Simulation summary

With LAK on r²SCAN geometries, we obtain for an O atom (bonded to 1 In, 1 Ga and 1 Zn; 3.19 Å from the defect) at interstitial H (charge +1; as a hydroxyl; nearest metals Ga at 2.5 Å, Ga at 2.6 Å, In at 2.6 Å, Ga at 2.9 Å and Zn at 3.1 Å) in amorphous InGaZnO<sub>4</sub> (remark: such values missed their lab check; a learned potential made the glass) an electric quadrupole coupling constant C_Q of the O-17 nucleus of 3.59 MHz.

With DFT (r2SCAN), we obtain for an O atom (bonded to 1 In and 2 Ga at 1.84 to 2.31 Å) in amorphous In-Ga-Zn oxide (In:Ga:Zn = 4:2:3) (defect-free, quenched sample 2) (remark: such values missed their lab check; a learned potential made the glass) an electric quadrupole coupling constant C_Q of the O-17 nucleus of 5.76 MHz and an EFG asymmetry parameter η of 0.66.

With LAK on r²SCAN geometries, we obtain for an O atom (bonded to 1 In and 2 Ga; 3.03 Å from the defect) at interstitial H (charge -1; as H on metal; nearest metals Ga at 1.7 Å, In at 2.0 Å, Ga at 2.7 Å, In at 3.3 Å and In at 3.3 Å) in amorphous indium gallium oxide with an atomic In:Ga ratio of 1:1 (remark: such values missed their lab check; a learned potential made the glass; usually not the lowest form at this charge) an electric quadrupole coupling constant C_Q of the O-17 nucleus of 5.27 MHz.

Calculations on an O atom (bonded to 1 Ga and 3 Zn at 1.89 to 2.05 Å) in amorphous In-Ga-Zn oxide (In:Ga:Zn = 1:3:6) (defect-free, quenched sample 2) with HSE06 on r²SCAN geometries (remark: such values missed their lab check; a learned potential made the glass) yield an electric quadrupole coupling constant C_Q of the O-17 nucleus of -1.96 MHz.

With LAK on r²SCAN geometries, we obtain for an O atom (bonded to 1 Ga and 3 Zn at 1.90 to 2.09 Å) in non-crystalline In–Ga–Zn oxide with [In]:[Ga]:[Zn] = 1:1:2 (defect-free, quenched sample 3) (remark: such values missed their lab check; a learned potential made the glass) an electric quadrupole coupling constant C_Q of the O-17 nucleus of -4.04 MHz.

With DFT (r2SCAN), we obtain for an O atom (bonded to 1 In and 2 Ga; 3.01 Å from the defect) at an O vacancy holding one H (charge +1; as H on metal; the missing O was bonded to 2 Ga and 1 Zn; nearest metals Ga at 1.7 Å, Zn at 1.9 Å, Ga at 2.1 Å, Ga at 2.9 Å and In at 3.5 Å) in non-crystalline In–Ga–Zn oxide with [In]:[Ga]:[Zn] = 1:3:2 (remark: such values missed their lab check; a learned potential made the glass) an electric quadrupole coupling constant C_Q of the O-17 nucleus of 5.04 MHz and an EFG asymmetry parameter η of 0.75.

With LAK on r²SCAN geometries, we obtain for an O atom (bonded to 1 In and 3 Zn at 1.90 to 2.13 Å) in amorphous indium zinc oxide with an atomic In:Zn ratio of 1:3 (defect-free, quenched sample 2) (remark: such values missed their lab check; a learned potential made the glass) an electric quadrupole coupling constant C_Q of the O-17 nucleus of 1.72 MHz.

With LAK on r²SCAN geometries, we obtain for an O atom (bonded to 1 In and 2 Ga; 3.44 Å from the defect) (the lower in coupling of 2 such) at an O vacancy (charge +2; the missing O was bonded to 1 In and 2 Ga; nearest metals Ga at 1.7 Å, Ga at 1.9 Å, In at 2.2 Å, In at 3.2 Å and Ga at 3.5 Å) in amorphous indium gallium oxide with an atomic In:Ga ratio of 1:2 (remark: such values missed their lab check; a learned potential made the glass) an electric quadrupole coupling constant C_Q of the O-17 nucleus of 4.71 MHz.

With DFT (r2SCAN), we obtain for an O atom (bonded to 3 In and 1 Zn; 3.48 Å from the defect) at interstitial H (charge -1; as H on metal; nearest metals In at 1.8 Å, Ga at 1.8 Å, In at 3.1 Å, Ga at 3.1 Å and In at 3.4 Å) in non-crystalline In–Ga–Zn oxide with [In]:[Ga]:[Zn] = 3:1:1 (remark: such values missed their lab check; a learned potential made the glass; usually not the lowest form at this charge) an electric quadrupole coupling constant C_Q of the O-17 nucleus of -2.24 MHz and an EFG asymmetry parameter η of 0.88.

With LAK on r²SCAN geometries, we obtain for an O atom (bonded to 3 In; to 2 In and 1 Zn without the defect; 2.41 Å from the defect) at an O vacancy (charge +2; the missing O was bonded to 4 In; nearest metals In at 2.0 Å, In at 2.3 Å, In at 2.4 Å, In at 2.4 Å and Ga at 3.3 Å) in non-crystalline In–Ga–Zn oxide with [In]:[Ga]:[Zn] = 3:1:2 (remark: such values missed their lab check; a learned potential made the glass; includes a lasting rearrangement of the glass) an electric quadrupole coupling constant C_Q of the O-17 nucleus of 5.29 MHz.

With DFT (r2SCAN), we obtain for an O atom (bonded to 2 In and 1 Zn; 2.40 Å from the defect) at interstitial H (charge -1; as H on metal; nearest metals In at 2.0 Å, In at 2.0 Å, Zn at 2.8 Å, In at 2.9 Å and In at 3.8 Å) in amorphous indium zinc oxide with an atomic In:Zn ratio of 1:1 (remark: such values missed their lab check; a learned potential made the glass; usually not the lowest form at this charge) an electric quadrupole coupling constant C_Q of the O-17 nucleus of 6.44 MHz and an EFG asymmetry parameter η of 0.47.

Calculations on an O atom (bonded to 2 In and 2 Zn at 1.95 to 2.16 Å) in amorphous indium zinc oxide with an atomic In:Zn ratio of 5:1 (defect-free, quenched sample 2) with HSE06 on r²SCAN geometries (remark: such values missed their lab check; a learned potential made the glass) yield an electric quadrupole coupling constant C_Q of the O-17 nucleus of -3.72 MHz.

With LAK on r²SCAN geometries, we obtain for an O atom (bonded to 2 In and 1 Ga; 3.88 Å from the defect) at an O vacancy (charge 0; the missing O was bonded to 1 In, 1 Ga and 1 Zn; nearest metals Ga at 1.5 Å, Zn at 1.7 Å, In at 2.4 Å, Zn at 3.2 Å and In at 3.7 Å) in non-crystalline In–Ga–Zn oxide with [In]:[Ga]:[Zn] = 5:1:6 (remark: such values missed their lab check; a learned potential made the glass) an electric quadrupole coupling constant C_Q of the O-17 nucleus of 4.46 MHz.

With LAK on r²SCAN geometries, we obtain for an O atom (bonded to 2 In, 1 Ga and 1 Zn; 2.72 Å from the defect) at interstitial H (charge +1; as a hydroxyl; nearest metals Zn at 2.5 Å, In at 2.6 Å, In at 2.7 Å, In at 2.9 Å and In at 3.2 Å) in non-crystalline In–Ga–Zn oxide with [In]:[Ga]:[Zn] = 2:1:1 (remark: such values missed their lab check; a learned potential made the glass) an electric quadrupole coupling constant C_Q of the O-17 nucleus of -2.25 MHz.

With HSE06 on r²SCAN geometries, we obtain for an O atom (bonded to 1 Ga and 3 Zn at 1.86 to 2.09 Å) in amorphous In-Ga-Zn oxide (In:Ga:Zn = 1:1:4) (defect-free, quenched sample 1) (remark: such values missed their lab check; a learned potential made the glass) an electric quadrupole coupling constant C_Q of the O-17 nucleus of 2.26 MHz.

With LAK on r²SCAN geometries, we obtain for an O atom (bonded to 4 Ga; 2.65 Å from the defect) at interstitial H (charge -1; as H on metal; nearest metals Ga at 1.5 Å, Ga at 2.7 Å, Ga at 2.9 Å, Ga at 3.1 Å and Ga at 3.4 Å) in amorphous Ga<sub>2</sub>O<sub>3</sub> (remark: such values missed their lab check; a learned potential made the glass; usually not the lowest form at this charge) an electric quadrupole coupling constant C_Q of the O-17 nucleus of 1.49 MHz.

With HSE06 on r²SCAN geometries, we obtain for an O atom (bonded to 2 In and 1 Ga; 2.74 Å from the defect) at interstitial H (charge +1; as a hydroxyl; nearest metals Ga at 2.3 Å, Ga at 2.3 Å, Zn at 2.4 Å, Zn at 2.5 Å and In at 2.6 Å) in non-crystalline In–Ga–Zn oxide with [In]:[Ga]:[Zn] = 2:2:1 (remark: such values missed their lab check; a learned potential made the glass; includes a lasting rearrangement of the glass) an electric quadrupole coupling constant C_Q of the O-17 nucleus of 4.86 MHz.

With HSE06 on r²SCAN geometries, we obtain for an O atom (bonded to 2 Ga and 1 Zn at 1.81 to 2.07 Å) in amorphous gallium zinc oxide with an atomic Ga:Zn ratio of 2:1 (defect-free, quenched sample 2) (remark: such values missed their lab check; a learned potential made the glass) an electric quadrupole coupling constant C_Q of the O-17 nucleus of 5.60 MHz.

Calculations on an O atom (bonded to 1 In and 2 Ga; 2.68 Å from the defect) at interstitial H (charge +1; as a hydroxyl; nearest metals Zn at 2.4 Å, In at 2.6 Å, In at 2.6 Å, Ga at 2.9 Å and Ga at 3.0 Å) in non-crystalline In–Ga–Zn oxide with [In]:[Ga]:[Zn] = 1:2:1 with HSE06 on r²SCAN geometries (remark: such values missed their lab check; a learned potential made the glass) yield an electric quadrupole coupling constant C_Q of the O-17 nucleus of 5.73 MHz.

With DFT (r2SCAN), we obtain for an O atom (bonded to 1 In and 3 Zn; 2.46 Å from the defect) at an O vacancy (charge +2; the missing O was bonded to 2 In and 2 Zn; nearest metals In at 1.8 Å, Zn at 2.2 Å, Zn at 2.5 Å, In at 2.9 Å and Zn at 3.2 Å) in amorphous In-Zn oxide (In:Zn = 1:5) (remark: such values missed their lab check; a learned potential made the glass) an electric quadrupole coupling constant C_Q of the O-17 nucleus of -2.52 MHz and an EFG asymmetry parameter η of 0.24.

Calculations on an O atom (bonded to 4 Ga; to 3 Ga without the defect; 3.73 Å from the defect) at an O vacancy holding two H (charge +2; as one H on metal and a hydroxyl; the missing O was bonded to 3 Ga; nearest metals Ga at 1.8 Å, Ga at 1.9 Å, Ga at 2.2 Å, Ga at 3.4 Å and Ga at 3.7 Å) in amorphous gallium zinc oxide with an atomic Ga:Zn ratio of 5:1 with HSE06 on r²SCAN geometries (remark: such values missed their lab check; a learned potential made the glass) yield an electric quadrupole coupling constant C_Q of the O-17 nucleus of 3.49 MHz.

With HSE06 on r²SCAN geometries, we obtain for an O atom (bonded to 1 In and 3 Zn; 3.68 Å from the defect) at interstitial H (charge +1; as a hydroxyl; nearest metals Zn at 2.4 Å, In at 2.5 Å, In at 2.8 Å, In at 3.0 Å and In at 3.1 Å) in non-crystalline In–Ga–Zn oxide with [In]:[Ga]:[Zn] = 5:1:3 (remark: such values missed their lab check; a learned potential made the glass) an electric quadrupole coupling constant C_Q of the O-17 nucleus of -2.13 MHz.

Calculations on an O atom (bonded to 4 In at 2.12 to 2.27 Å) in amorphous indium gallium oxide with an atomic In:Ga ratio of 3:1 (defect-free, quenched sample 4) with LAK on r²SCAN geometries (remark: such values missed their lab check; a learned potential made the glass) yield an electric quadrupole coupling constant C_Q of the O-17 nucleus of 2.08 MHz.

With HSE06 on r²SCAN geometries, we obtain for an O atom (bonded to 4 In; 2.70 Å from the defect) at an O vacancy holding one H (charge +1; as H on metal; the missing O was bonded to 3 In and 1 Ga; nearest metals In at 2.2 Å, In at 2.2 Å, In at 2.3 Å, Ga at 2.4 Å and In at 3.1 Å) in amorphous In-Ga-Zn oxide (In:Ga:Zn = 4:1:1) (remark: such values missed their lab check; a learned potential made the glass) an electric quadrupole coupling constant C_Q of the O-17 nucleus of -2.42 MHz.